{"compound": "oxidation of GeH2(OH)-SiH3 (cluster model of SiGe) at the Ge-Si bond by CH₃CO₃H in the presence of HF in water", "system": "3 further explicit waters, etchant at 1 mol/L, its parts already together, multistep oxidation", "method": "LC-ωPBE-D3(BJ)/SMD//B3LYP-D4", "remark": "this method missed its lab check; ωB97M-V's barriers for Ge and SiGe are far above those from measured etch rates", "Δ‡G at 25 °C (greatest increase from the reactants or any preceding local minimum) [kJ/mol]": 105.7, "log10 of the reaction rate per bond in 1/s from the Eyring equation at 25 °C with the preassociated etchant complex at 1 M": -5.7}
{"compound": "the aqueous oxidation of the Si-H bond of Si(SiH3)(CH3)(OH)-H (a cluster model of silicon with carbon) by peracetic acid", "system": "3 further explicit waters, etchant at 1 mol/L, an alternative to the lowest path found, one-step oxidation", "method": "PBE0-D3(BJ)/SMD//B3LYP-D4", "remark": "this method missed its lab check", "Δ‡G at 25 °C (greatest increase from the reactants or any preceding local minimum) [kJ/mol]": 104.8}
{"compound": "the aqueous cleavage of the Ge-Ge bond of Ge(OGeH3)2(GeH3)-GeH3 (a cluster model of germanium under its native oxide) by OH⁻", "system": "3 further explicit waters, etchant at 1 mol/L, associative path", "method": "ωB97M-V/SMD//B3LYP-D4", "remark": "this method missed its lab check; ωB97M-V's barriers for Ge and SiGe are far above those from measured etch rates", "Δ‡G at 25 °C (greatest increase from the reactants or any preceding local minimum) [kJ/mol]": 71.8, "log10 of the per-bond transition state theory rate in s⁻¹ at 25 °C in 1 M etchant": 0.2, "base-10 logarithm of the second-order rate constant per bond in L/(mol·s) from the Eyring equation at 25 °C and infinite dilution": 0.2}
{"compound": "the aqueous cleavage of the Si-O bond of Si(OH)3-OB(OH)3⁻ (a cluster model of borosilicate glass) by H2F3⁻", "system": "3 further explicit waters, etchant at 1 mol/L, associative path", "method": "r2SCAN-D4/SMD//B3LYP-D4", "remark": "this method missed its lab check; continuum solvation is poor at so high a charge", "Δ‡G at 25 °C (greatest increase from the reactants or any preceding local minimum) [kJ/mol]": 47.5, "log10 of the per-bond transition state theory rate in s⁻¹ at 25 °C in 1 M etchant": 4.5}
{"compound": "the aqueous cleavage of the Ga-N bond of Ga(NH2)2(NH3)-NHGa(NH2)2(NH3) (a cluster model of GaN) by H3PO4", "system": "3 further explicit waters, etchant at 1 mol/L, a path on which the metal first binds the new group", "method": "ωB97M-V/C-PCM//B3LYP-D4", "remark": "this method missed its lab check; the metal has fewer neighbors than in many solids, so may react far more easily than its film; the metal may hold too few waters; ωB97M-V's barriers on metals are below measured ones; forms with a further bridge, which can be much lower, were left out", "Δ‡G at 25 °C (greatest increase from the reactants or any preceding local minimum) [kJ/mol]": 38.7, "log10 of the per-bond transition state theory rate in s⁻¹ at 25 °C in 1 M etchant": 6.0}
{"compound": "oxidation by aqueous H2O2 plus HF of the Si-Si back bond of Si(OH)F-Si on an edge of an H-capped Si10 cluster ((100) model)", "system": "3 further explicit waters, etchant at 1 mol/L, its parts already together, an alternative to the lowest path found, multistep oxidation", "method": "ωB97M-V/SMD//B3LYP-D4", "remark": "this method missed its lab check", "Δ‡G at 25 °C (greatest increase from the reactants or any preceding local minimum) [kJ/mol]": 73.6}
{"compound": "aqueous cleavage of the Si-Si bond of SiF3-SiH2CH3 (a cluster model of carbon-doped silicon) by F⁻", "system": "3 further explicit waters, etchant at 1 mol/L, associative path", "method": "LC-ωPBE-D3(BJ)/SMD//B3LYP-D4", "remark": "this method missed its lab check", "Δ‡G at 25 °C (greatest increase from the reactants or any preceding local minimum) [kJ/mol]": 109.9, "log10 of the per-bond transition state theory rate in s⁻¹ at 25 °C in 1 M etchant": -6.5}
{"compound": "Hf-N bond-breaking reaction in wet etching of an oxidized hafnium nitride surface (modeled as the cluster Hf(OH)3-NHHf(OH)3) by aqueous OH⁻", "system": "3 further explicit waters, etchant at 1 mol/L, hydrolysis", "method": "ωB97M-V/SMD//B3LYP-D4", "remark": "this method missed its lab check; the metal has fewer neighbors than in many solids, so may react far more easily than its film; the metal may hold too few waters; ωB97M-V's barriers on metals are below measured ones; forms with a further bridge, which can be much lower, were left out", "Δ‡G at 25 °C (greatest increase from the reactants or any preceding local minimum) [kJ/mol]": 60.1, "log10 of the per-bond transition state theory rate in s⁻¹ at 25 °C in 1 M etchant": 2.3}